Computed values

trigonal Si3CSn2 [No. 156] by r²SCAN+rVV10 -> computed E_g 0.00 eV
rhombohedral Zr4C3N [No. 166], biaxial ε_∥ = -1.5%, (0001) plane by revTPSS -> computed E_g 0.00 eV